First-principles data

hybrid DFT (HSE06) predicts that the La_{Sr} defect in Ba2SrCl6 (space group Immm, no. 71) (1 out of 4) has a theoretical maximum gap around the Fermi energy of 5.512 eV, a theoretical gap between the highest occupied and lowest unoccupied levels of 1.019 eV, a M_tot per cell of 1 μB and a maximum local spin moment of 0.462 μB.

MACE-MPA-0 (machine-learned potential) predicts that Mg3Au2In3Ge (space group Cm, no. 8) has a mean atomic volume of 22 Å³/atom.

HISS gives the neutral Au_{In} defect (4-fold site) in In2CuAu3Sn3 (space group P3m1, no. 156) (36-site supercell) a D(E) averaged from about 0.4 eV below to about 0.4 eV above E_F of 0.304 states/eV per atom.

HSEsol predicts that the Ni_{Ir} defect in BaIrO5 (space group P-1, no. 2) (1 out of 4) has a M_tot per cell of 3 μB and a maximum local spin moment of 0.883 μB.

DFT (r2SCAN) gives the neutral Vac_{Nb} defect (site 1 of 2) in TaNb5Ir2 (space group P-4m2, no. 115) (32-site supercell) an average outward movement of the atoms coordinating the defect site of -0.031 Å and a largest displacement magnitude among host-lattice atoms of 0.146 Å.

DFT (r2SCAN) predicts that a (110) slab of PdNiIn2 (space group Fm-3m, no. 225) (4.5 Å thick film) has a vacuum work function of 4.5 eV.

hybrid DFT (HSE06) predicts that RuPt4NiSi4 (space group Pm) has a D(E) averaged from about 0.4 eV below to about 0.4 eV above E_F of 0.313 states/eV per atom.

AM05 gives a (010) slab of Y2CoMnO6 (space group P21/c, no. 14) (11.1 Å thick film) a D(E) averaged from about 0.2 eV below to about 0.2 eV above E_F of 0.601 states/eV per atom, a spin polarization near E_F of -86.13 % and a maximum local spin moment of 2.781 μB.

DFT (r2SCAN) gives the (11-20) surface of AgCl (space group R3m) (6.3 Å film) an ionization potential (IP) of 6.8 eV. Measurements on AgCl (Fm-3m) find an ionisation energy of 7.55 eV (UPS).

DD-RSH-CAM gives the Bi_{Mg} defect in Li2MgBr4 (space group Cmmm, no. 65) (1 out of 8) (remark: doubtful: differences from other cells or methods may come from unequal k-meshes, smearings or other settings) a maximum local spin moment of 0.448 μB.

DFT (PBEsol) predicts that V4C2Si (space group Cmcm, no. 63) has a D(E) averaged from about 0.4 eV below to about 0.4 eV above E_F of 0.590 states/eV per atom.

DFT (LDA) predicts that TeO2 (tellurium(IV) oxide) (space group Ima2, no. 46) (remark: doubtful: it includes the strain energy of another functional's geometry) has an E_f of -1.3 eV atom⁻¹. Experimentally, TeO2 (P41212) has a formation enthalpy of -77.58 kcal/mol (291 K).

r2SCAN0 gives stannite Cu2HgSiTe4 (space group I-42m) a theoretical maximum gap around the Fermi energy of 1.688 eV and a theoretical gap between the highest occupied and lowest unoccupied levels of 1.688 eV.

DFT (r2SCAN) gives a (11-20) slab of Ag2Cu7 (space group P-31m, no. 162) (6.8 Å thick film) a vacuum work function of 4.5 eV.

PET-OMAD-S (machine-learned potential) predicts that a neutral Ba vacancy in BaSrPdAg (space group F-43m) (32-atom cell, from the pure elements) has a formation enthalpy of 1.9 eV.

DFT (r2SCAN) predicts that TaNb3Ru2 (space group Amm2, no. 38) has a mean Nb–neighbor distance (14 nearest neighbors) of 2.967 Å.

hybrid DFT (HSE06) gives Co substituting for Ir in RbIrTe2 (space group R-3m) (1 in 7) a theoretical maximum gap around the Fermi energy of 1.445 eV and a theoretical gap between the highest occupied and lowest unoccupied levels of 1.445 eV.

DFT (PBEsol) gives NiNb2S4Se2 (space group C2/m, no. 12) (remark: doubtful: it includes the strain energy of another functional's geometry) an E_f of -0.9 eV atom⁻¹.

r2SCAN+rVV10 predicts that the Ir_{Co} defect (site 1 of 2) in Co3C2Se2O10 (space group C2/m, no. 12) (1 out of 6) has a M_tot per cell of 14 μB and a maximum local spin moment of 2.627 μB.

PBEsol+U predicts that Na4UO5 (space group I4/m, no. 87) has a theoretical minimum vertical band gap of 3.628 eV.

rev-vdW-DF2 gives Ta3S2 (space group I4/mmm, no. 139) (remark: doubtful) a D(E) averaged from about 0.4 eV below to about 0.4 eV above E_F of 0.562 states/eV per atom.

HSE12s gives Fe10CoPd (space group C2/m, no. 12) a D(E) averaged from about 0.4 eV below to about 0.4 eV above E_F of 0.284 states/eV per atom, a spin polarization near E_F of -18.28 %, a maximum local spin moment of 3.408 μB and a mixing energy relative to Fe5Co and Fe5Pd in the Cmmm structure of -34.99 meV atom⁻¹.

HISS predicts that a (010) slab of Cu2HgSiSSe3 (space group Cm, no. 8) (12.0 Å thick film) has an electron affinity (EA) of 4.5 eV.

DFT (r2SCAN) gives the Cu_{Au} defect in AuF2 (gold(II) fluoride) (space group Cmce, no. 64) (1 out of 8) a D(E) averaged from about 0.4 eV below to about 0.4 eV above E_F of 0.058 states/eV per atom, a M_tot per cell of 0.000 μB and a maximum local spin moment of 0.672 μB.